Simulation summary

Al4Zr2C5 (space group C2/m, no. 12), point defect S(C) (next to 6 Zr), 1 in 15 by PBEsol (remark: doubtful: it relaxed to a cell whose proportions differ from the given one's by over 8%) → density of states within about 0.4 eV of the Fermi level 0.163 states/eV per atom
ZnSn2Bi (space group R3m, no. 160), (11-20) facet, 8.7 Å film by HSE06 (remark: doubtful) → density of states within about 0.2 eV of the Fermi level 0.371 states/eV per atom
Pt2Ag3 (space group R-3m, no. 166) by EAM (force field) → bulk modulus 159 GPa
Nb4CuSi (space group P4/mcc), Ag substituting for Cu, 1 in 8 by r2SCAN → substitution energy 1.33 eV
NaPb2O6I (space group P21/c) by TASK → calculated widest gap near the Fermi level 4.204 eV, calculated gap between filled and empty levels 4.204 eV
Ba3CaZn4Sn4 (space group C2/m, no. 12) by PBEsol → density 5.689 g/cm³, mean distance to the nearest neighbour 2.937 Å, lattice constant a 20.33 Å, lattice constant b 4.631 Å, lattice constant c 8.015 Å, β of the conventional cell 113.2 °
PtCu3 (space group P63/mmc, no. 194), (0001) facet, 8.4 Å film by TM → work function 5.09 eV
Ga5Al2As4Sb3 (space group P1, no. 1), point defect Sb(Ga)^{×} (site 5 of 5), 42-atom cell by r2SCAN → mean outward shift of the defect site's first shell of neighbours 0.268 Å, largest shift of a host atom 0.323 Å
Y2Pd5Ag (space group I4/mmm), neutral Y-on-Pd antisite (next to 8 Pd and 4 Y), 32-atom cell, from the pure elements by r2SCAN → defect formation energy 1.66 eV
NaTl2CrCl6 (space group P-3m1) by r2SCAN (remark: doubtful) → hole mass (harmonic mean over directions) 2.506 m_e
AgCu2Al (space group Pmmn, no. 59), (100) facet, 12.9 Å film by EAM (force field) → surface energy 1.23 J/m²
Te2Se (space group P63mc, no. 186), sheet, 1 layer by LDA (remark: doubtful) → electron affinity 5.26 eV
CrRh3 (space group P63/mmc, no. 194), (0001) facet, 4.2 Å film by PBEsol → density of states within about 0.2 eV of the Fermi level 1.586 states/eV per atom, spin polarisation near the Fermi level 36.00 %, largest spin moment on one atom 2.103 μB
SrMg3SnN4 (space group Cm, no. 8) by HSEsol → calculated band gap 1.98 eV
TiWRh3Co3 (space group P-4m2, no. 115), point defect Rh(Ti)^{×}, 32-atom cell by r2SCAN → mean outward shift of the defect site's first shell of neighbours -0.008 Å, largest shift of a host atom 0.016 Å
HfNbTi3C5 (space group I4mm, no. 107) by SevenNet-0 (machine-learned potential) → volume 11.0 Å³ per atom
MgYCu (space group Pbcm, no. 57), point defect Au(Mg), 1 in 8 by HSE06 → density of states within about 0.4 eV of the Fermi level 0.528 states/eV per atom
Ti4SiN2 (space group Cmcm, no. 63), point defect Ti(Si)^{×}, 42-atom cell, from the pure elements by BEEF-vdW (remark: doubtful: it includes the strain energy of another functional's geometry) → defect formation energy 3.04 eV
TiAuZn2 (space group Fm-3m, no. 225) by SG4 → density of states within about 0.2 eV of the Fermi level 0.781 states/eV per atom, mean Fermi velocity 2.635 10⁵ m/s
Pd8SbTe2 (space group C2/m), (100) surface, 14.2 Å film by PBEsol → work function 4.54 eV
CsNa2SbSe4 (space group I-42m, no. 121) by PBEsol → calculated widest gap near the Fermi level 1.527 eV, calculated gap between filled and empty levels 1.527 eV
ScFe4Ga4Al4 (space group I4/mmm, no. 139) by PBEsol → elastic constant C13 67.83 GPa, elastic constant C33 282.0 GPa, elastic constant C44 74.14 GPa, largest spin moment on one atom 1.394 μB, Poisson's ratio (Hill average) 0.239
BaRhTeO6 (space group P312, no. 149), (11-20) facet, 5.2 Å film by HISS → largest spin moment on one atom 0.450 μB
TiMoS2Se2 (space group Pm, no. 6), point defect v(S)^{×} (site 2 of 4), 24-atom cell by HSE06 → density of states within about 0.4 eV of the Fermi level 0.192 states/eV per atom